First-principles data

crystal & space group & system & theory & remark & surface energy [J/m2] \\
\hline
SnSb$_{2}$Te$_{4}$ & P2/m & (111) surface & r2SCAN+rVV10 & - & 0.32 \\
ScTiRu$_{2}$ & P4/mmm & (112) surface & DFT-PBEsol & - & 2.56 \\
ErTaRu$_{2}$ & Fm$\bar{3}$m & (331) surface & DFT-r2SCAN & - & 2.24 \\
YOF & Pbca & (100) surface & DFT-r2SCAN & - & 0.88 \\
Ag2Zn2ThSiO4(AsO4)2 & C2/c & (10-1) surface & DFT-r2SCAN & perhaps lowered by a distortion & 0.64 \\
Sc3In3Te4I4 & R3m & (01-12) surface & r2SCAN+rVV10 & perhaps lowered by a distortion & 0.20 \\
BiInO$_{3}$ & R3c & (02$\bar{2}$1) surface & DFT-r2SCAN & - & 0.95 \\
Ag2CdGeS4 & P-42m & (001) surface & DFT-r2SCAN & - & 0.28 \\
Li$_{2}$Zn$_{2}$InGa$_{5}$As$_{8}$ & Pmm2 & (011) surface & r2SCAN+rVV10 & - & 0.85 \\
LaYO2Te & I4mm & (105) surface & DFT-r2SCAN & - & 0.80 \\
RbAg$_{2}$Au$_{3}$ & Cmmm & (131) surface & DFT-r2SCAN & - & 0.66 \\
ZnSc$_{9}$N$_{10}$ & P$\bar{3}$m1 & (01$\bar{1}$7) surface & DFT-r2SCAN & - & 1.31 \\
RbBiSb & C2/m & (100) surface & DFT-r2SCAN & - & 0.19 \\
Y$_{2}$Mn$_{3}$Fe & R$\bar{3}$m & (12$\bar{3}$2) surface & DFT-r2SCAN & - & 1.50 \\
NaGeN & P63mc & (0001) surface & DFT-r2SCAN & may be polar & 0.87 \\
Nb$_{3}$W & Pmma & (312) surface & DFT-r2SCAN & - & 2.82 \\
MgB$_{2}$C$_{2}$ & Pbcn & (100) surface & DFT-r2SCAN & may be polar & 1.69 \\
CdSb$_{2}$Se$_{2}$S$_{2}$ & C2/m & (001) surface & r2SCAN+D4 & - & 0.16 \\
CsGaTe$_{2}$ & C2/c & (010) surface & r2SCAN+rVV10 & - & 0.16 \\
MgBeMn$_{2}$Ga$_{3}$AlMo$_{3}$O$_{16}$ & P3m1 & (01$\bar{1}$2) surface & DFT-r2SCAN & may be polar & 1.46 \\
LaPtSi$_{2}$ & Cmcm & (001) surface & DFT-r2SCAN & - & 1.23 \\
Cd$_{4}$InGaAs$_{2}$S$_{4}$ & Cm & (310) surface & r2SCAN+rVV10 & - & 0.56 \\
Tl$_{3}$SbS$_{3}$ & R3m & (31$\bar{4}$2) surface & r2SCAN+rVV10 & - & 0.34 \\
Ti2B2C & P63/mmc & (10-10) surface & DFT-PBEsol & - & 3.55 \\
AuScS2 & Pnma & (011) surface & DFT-r2SCAN & - & 0.48 \\
CdGa$_{4}$As$_{2}$Se$_{4}$ & C222 & (041) surface & r2SCAN+rVV10 & - & 0.61 \\
LaCu$_{2}$O$_{4}$ & C2/m & (011) surface & DFT-r2SCAN & - & 0.60 \\
Cs$_{3}$Au$_{7}$ & P$\bar{1}$ & (001) surface, alternative termination & r2SCAN+rVV10 & - & 0.65 \\
Na$_{2}$GaAlSn$_{4}$ & P2$_{1}$ & (10$\bar{1}$) surface & DFT-r2SCAN & - & 0.54 \\
Cs$_{2}$HgZn$_{2}$SnTe$_{6}$ & C2/c & (11$\bar{2}$) surface & r2SCAN+rVV10 & - & 0.30 \\
Nb$_{3}$Mo$_{4}$ & R$\bar{3}$m & (01$\bar{1}$8) surface & DFT-r2SCAN & - & 3.21 \\
Tl$_{4}$Ni$_{3}$PdO$_{14}$ & R$\bar{3}$m & (11$\bar{2}$0) surface, NSP calculation & r2SCAN+U & - & 1.36 \\